Simulation summary

Formula; Case; Functional; Remark; Quadrupole coupling C_Q of ¹⁷O [MHz]
am-InGaZnO₄; "O atom (bonded to 1 In and 2 Ga; 3.33 Å from the defect) at interstitial H (charge -1; as a hydroxyl; nearest metals Zn at 2.4 Å, Ga at 2.4 Å, Zn at 2.7 Å, In at 3.1 Å and In at 3.3 Å)"; LAK on r2SCAN geometries; "such values missed their lab check; a learned potential made the glass; metals trap two of the electrons, and in HSE06 such forms are almost never as stable as charge +1; includes a lasting rearrangement of the glass"; 4.46